Simulation summary

cubic MgO (magnesium oxide) in Fm-3m, V_O-Ti_Mg pair, charge +1, spin 1/2, about C2v symmetry, nucleus: Mg with 5 O at 2.06 to 2.14 Å, 3.0 Å from the atom with the most spin, mean of 2 alike by r2SCAN on HSE06 geometries (remark: the isotropic part lacks core polarization) -> A_iso(²⁵Mg) 2.06 MHz, ²⁵Mg axial hyperfine parameter b (A∥ = a + 2b) -0.21 MHz